Computed values

| Formula | Space group | Method | Result |
|---|---|---|---|
| NaCaOF | P4/mmm | DFT-r2SCAN | volumetric mass density 3.04 g/cm³; E_coh per atom 4.52 eV atom⁻¹ |
| NaSn30MoSe32 | Cm | r²SCAN+rVV10 | volumetric mass density 6.00 g/cm³; decomposition energy ΔE_d (compound minus competing phases) 38 meV/atom; E_coh per atom 3.56 eV atom⁻¹ |
| LiP3 | Cmcm | r²SCAN+rVV10 | volumetric mass density 2.15 g/cm³; decomposition energy ΔE_d (compound minus competing phases) 95 meV/atom; E_coh per atom 3.33 eV atom⁻¹; electronic density of states at the Fermi level N(E_F) 0.23 per eV per atom |
| LaCu5P3 | Cmcm | DFT-r2SCAN | volumetric mass density 6.79 g/cm³; decomposition energy ΔE_d (compound minus competing phases) 2 meV/atom; E_coh per atom 4.24 eV atom⁻¹; electronic density of states at the Fermi level N(E_F) 0.25 per eV per atom |